PBE run on NbTaAl₂O₈ [Immm] finished: enthalpy of mixing ΔH_mix from the Cmmm end members AlNbO₄ and AlTaO₄ = 0.213 meV/atom, m_h* (harmonic average over directions) = 1.674 m₀